With r²SCAN, we obtain for O replacing C paired with P replacing Si in 3C-SiC (#216) (3C polytype, charge +1, C3v symmetry, atom: the defect's P, with 3 C as neighbours) a single-atom (Einstein) wavenumber (stiffest axis, with all other atoms held) of 449 cm-1, a single-atom (Einstein) wavenumber (middle axis, with all other atoms held) of 443 cm-1 and a single-atom (Einstein) wavenumber (softest axis, with all other atoms held) of 366 cm-1.